DFT results

harmonic transition-state theory on RPBE//rev-vdW-DF2 predicts that the reaction Ru(Me-amd)2(CO)2* → Ru(Me-amd)(CO)2* + Me-amd* on Ru(10-11) (Me-amd: N,N'-dimethylacetamidinate) (remark: a lower path, on which other bonds change too, may exist) has a log10 of the forward rate constant in s⁻¹ (200 °C) of 11.5, a log10 of the forward rate constant in s⁻¹ (300 °C) of 11.8, a log10 of the forward rate constant in s⁻¹ (400 °C) of 12.0, a log10 of the backward rate constant in s⁻¹ (300 °C, per site at unit coverages) of -1.3 and a log10 of the reaction probability per collision from the gas (300 °C) of -1.7.